Calculated properties

AM05 gives rhombohedral Zr3PO (No. 148) a N(E) within ~0.2 eV of EF of 0.427 states/eV per atom.
rMS-RPBEl gives tetragonal Na2NiH4 (No. 139) a N(E) within ~0.2 eV of EF of 0.143 states/eV per atom.
TASK gives In2CuVS4 (Amm2) a N(E) within ~0.2 eV of EF of 0.135 states/eV per atom, a DOS spin polarization near EF of 78.81 % and a highest spin magnetic moment among all atomic sites of 2.138 μB.
LDA gives hexagonal Mg3PdGa2Al3 (No. 189) (remark: doubtful) a N(E) within ~0.2 eV of EF of 0.340 states/eV per atom.